Computed values

| crystal | symmetry | case | functional | remark | result |
|---|---|---|---|---|---|
| N6 Nb1 Ta2 V3 | No. 174 | - | r2SCAN | - | DOS within ~0.4 eV of EF 0.242 states/eV per atom |
| Ag2 Cu3 | No. 84 | neutral Ag vacancy defect, 30 atoms/cell | r2SCAN+D3(BJ) | - | DOS within ~0.4 eV of EF 0.276 states/eV per atom |
| Cd4Zn2Se5Te | Cm | neutral Cd interstitial, 36-atom cell, from the pure elements | HSE06 | doubtful: it includes the strain energy of another functional's geometry | defect formation energy 2.4 eV |
| Nb4VIr5 | P4/mmm | (110) surface, 6.0 Å film | PBEsol | - | theoretical Eg 0.0 eV |